First-principles data

LDA predicts that the neutral V_{Al} defect (site 3 of 5) in Al₁₀MoTi (P312, no. 149) (pure-element reservoirs, 36-atom supercell) (remark: doubtful: it includes the strain energy of another functional's geometry) has a formation energy E_f of 2.30 eV.
PBE gives a neutral Zn vacancy (11-fold site) in Cu5Zn8 (I-43m) (26-atom cell, Zn-rich) (remark: doubtful) a formation energy E_f of 0.73 eV.
PET-OMat-S (machine-learned potential) predicts that a neutral In vacancy in ScIn2Al3N6 (P31m) (36-atom cell, from the pure elements) has a formation energy E_f of 5.85 eV.
PBEsol gives the neutral V_{Al} defect (site 2 of 2) in Al₂GaN₃ (P3m1, no. 156) (pure-element reservoirs, 24-atom supercell) a formation energy E_f of 9.19 eV.
PW91 gives the neutral V_{Hf} defect in HfO₂ (P4₂/nmc, no. 137) (24-atom simulation cell, Hf-rich chemical potentials) (remark: doubtful: it includes the strain energy of another functional's geometry) a formation energy E_f of 15.96 eV.
r2SCAN predicts that the neutral Nᵢ defect in ZrSi₂ (Fddd, no. 70) (36-atom simulation cell, Si-rich chemical potentials) has a formation energy E_f of -0.04 eV.
PET-OMat-S (machine-learned potential) gives the neutral V_{S} defect (next to 4 Bi and 2 Sb) in a sheet of Bi₃SbS₃Te₃ (pure-element reservoirs, 20-atom supercell) a formation energy E_f of 1.75 eV.
PET-OMat-S (machine-learned potential) predicts that a neutral N vacancy (next to 2 Ge and 1 Si) in Ge3Si3N8 (P-6) (28-atom cell, from the pure elements) has a formation energy E_f of 2.78 eV.
PBEsol gives the neutral Bᵢ defect in InC (Fm3̄m, no. 225) (32-atom simulation cell, In-rich chemical potentials) a formation energy E_f of -0.24 eV.
PBEsol gives the neutral Co_{Al} defect (8-fold site) in Al₄NiCoRu₂ (R3̄m, no. 166) (pure-element reservoirs, 32-atom supercell) a formation energy E_f of 2.18 eV.
MACE-MPA-0 (machine-learned potential) gives the neutral V_{Te} defect (site 2 of 3) in Mo₂STe₃ (P3m1, no. 156) (pure-element reservoirs, 24-atom supercell) (remark: doubtful: it includes the strain energy of another functional's geometry) a formation energy E_f of 2.12 eV.
PET-OMAD-S (machine-learned potential) predicts that the neutral V_{S} defect in Pd₄S (P4̄2₁c, no. 114) (40-atom simulation cell, Pd-rich chemical potentials) has a formation energy E_f of 1.24 eV.
PBEsol gives the neutral V_{B} defect (site 1 of 3) in TiThB₄ (Cmmm, no. 65) (pure-element reservoirs, 24-atom supercell) a formation energy E_f of 3.11 eV.
LDA gives the neutral Te_{Pd} defect in PdPtTe₂Se₂ (Pm, no. 6) (pure-element reservoirs, 24-atom supercell) (remark: doubtful: it includes the strain energy of another functional's geometry) a formation energy E_f of 0.85 eV.
LDA gives the neutral v_{N} defect (site 8 of 8) in V₃Al₃N₈ (Pm, no. 6) (pure-element reservoirs, 28-atom supercell) (remark: doubtful: it includes the strain energy of another functional's geometry) a formation energy E_f of 3.77 eV.
r2SCAN predicts that the neutral Liᵢ defect in AlInN₂ (P3m1, no. 156) (pure-element reservoirs, 36-atom supercell) has a formation energy E_f of 1.28 eV.